Compound, Space group, Theory, K0 [GPa]
Zn2GaV3O8, R-3, r2SCAN+U, 191
Ti3Ta3Pt2, R32, DFT-r2SCAN, 209
SrMg3Zn3, P63/m, DFT-r2SCAN, 37
tetragonal Hf4RhAu, P4/mmm, DFT-r2SCAN, 150
monoclinic Ba3Zn2P4, C2/m, r2SCAN+rVV10, 52
Sc4Ge2C, I4/mmm, DFT-r2SCAN, 97
rhombohedral Sc8As3PS4, R-3m, DFT-r2SCAN, 97
filled β-Mn-type Mo3Pt2N, -, DFT-r2SCAN, 318
LaRhCuGe2, I-4m2, DFT-r2SCAN, 113
orthorhombic VW2Si6, C222, DFT-r2SCAN, 221
Mg2AuAl3, P63/mmc, DFT-r2SCAN, 87
trigonal BaInGaF6, P3m1, DFT-r2SCAN, 47
Mg3PdGa3Si2, P-62m, DFT-r2SCAN, 85
triclinic NiTa2F12, P-1, r2SCAN+U+rVV10, 26
C49 ZrSi2, -, DFT-r2SCAN, 130
tetragonal Ca2MgGeN, P4/mmm, DFT-r2SCAN, 67
Cu6TiNbS8, P-4m2, DFT-r2SCAN, 41
trigonal YbMn2As2, P-3m1, DFT-r2SCAN, 62
orthorhombic Sr2ZnHfSe5, Cmc21, r2SCAN+rVV10, 48
tetragonal Sr2Pd4P3, I-4m2, DFT-r2SCAN, 105
tetragonal MgAg5Al2, I4/mmm, DFT-r2SCAN, 101
orthorhombic Ba3AuIn, Fmmm, DFT-r2SCAN, 25
tetragonal Ca2Ni4SiP3, P4mm, DFT-r2SCAN, 122
monoclinic Cu5Si2S7, Cc, DFT-r2SCAN, 87
monoclinic Ba4Bi2O, P21/m, r2SCAN+rVV10, 23
Zr4In2CO, P-3m1, DFT-r2SCAN, 131
ZnGaAl14, Amm2, DFT-r2SCAN, 89
Ba2Al2Sb3, C2/m, r2SCAN+rVV10, 36
rhombohedral CeB2C, R-3m, DFT-r2SCAN, 156
orthorhombic V5O4(BO3)2, P21212, r2SCAN+U, 150
1T-HfSe2, -, r2SCAN+rVV10, 35
trigonal BaMg2FeH8, P-3m1, DFT-r2SCAN, 55